Calculated properties

When Ge3Si11 (space group Cm) is calculated with HSE (remark: doubtful: it includes the strain energy of another functional's geometry), the E_form is 0.01 eV atom⁻¹.
When Ga2GeTe (space group I-42d) is calculated with DFT-LDA (remark: doubtful: it includes the strain energy of another functional's geometry), the E_form is -0.15 eV atom⁻¹.
When Bi3Sb5O14 (space group P1) is calculated with PBEsol+D3 (remark: doubtful: it includes the strain energy of another functional's geometry), the E_form is -1.30 eV atom⁻¹.
When SrTa4O11 (space group P6322) is calculated with MACE-MPA-0+D3(BJ) (machine-learned potential), the E_form is -3.15 eV atom⁻¹.
When a sheet of Ag2RhBr6 (space group P-31m) (1 layer) is calculated with GGA-PBEsol (remark: doubtful: it includes the strain energy of another functional's geometry), the E_form is -0.47 eV atom⁻¹.
We ran GGA-PBEsol on LiAgSO4 (space group I-4) and found that its E_form is -1.45 eV atom⁻¹.
We ran r²SCAN on Hf4Cu11Ni (space group Cm) and found that its E_form is -0.16 eV atom⁻¹.
When CaAg2GaS4 (space group I-42m) is calculated with r²SCAN, the E_form is -0.92 eV atom⁻¹.
We ran optB88-vdW on TiIrZn2 (space group F-43m) (remark: doubtful: it includes the strain energy of another functional's geometry) and found that its E_form is -0.38 eV atom⁻¹.
When InGa5Se2S4 (space group Cm) is calculated with r2SCAN+D3(BJ), the E_form is -0.76 eV atom⁻¹.
When MgScPt (space group Pnma) is calculated with GGA-PBEsol, the E_form is -0.86 eV atom⁻¹.
We ran DFT-LDA on SrBeAsH (space group P3m1) (remark: doubtful: it includes the strain energy of another functional's geometry) and found that its E_form is -0.83 eV atom⁻¹.
We ran r²SCAN on AgSn2Bi (space group P21/m) (remark: doubtful: it includes the strain energy of another functional's geometry) and found that its E_form is 0.17 eV atom⁻¹.
We ran HSE on ScPtIn2 (space group Cmcm) (remark: doubtful: it includes the strain energy of another functional's geometry) and found that its E_form is -0.80 eV atom⁻¹.
When Au12Zn3Cu (space group Im-3m) is calculated with SG4, the E_form is -0.11 eV atom⁻¹.
We ran MACE-MPA-0 (machine-learned potential) on Pt4Cu5Al (space group P-1) and found that its E_form is -0.35 eV atom⁻¹.
When Ti3MoWRh (space group I4/mmm) is calculated with GGA-PBEsol, the E_form is -0.32 eV atom⁻¹.
We ran SCAN+rVV10 on BaHfF6 (space group Cmme) (remark: doubtful: it includes the strain energy of another functional's geometry) and found that its E_form is -4.25 eV atom⁻¹.
We ran r2SCAN+rVV10 on a 2D sheet of CrSb3S8 (space group R-3m) (layer number N = 1) and found that its E_form is -0.39 eV atom⁻¹.
When Sc3URe8 (space group P3m1) is calculated with MACE-MPA-0 (machine-learned potential), the E_form is -0.21 eV atom⁻¹.
When Ag2ZnSiO4 (space group Pc) is calculated with GGA-PBEsol, the E_form is -1.45 eV atom⁻¹.
When CdZnPbGeAs4 (space group I-4) is calculated with DFT-LDA (remark: doubtful: it includes the strain energy of another functional's geometry), the E_form is 0.00 eV atom⁻¹.
When Pd2PtZn2O8 (space group C2/m) is calculated with r²SCAN, the E_form is -0.89 eV atom⁻¹.
We ran r2SCAN+D4 on Sr4BiBr5 (space group C2/m) and found that its E_form is -2.22 eV atom⁻¹.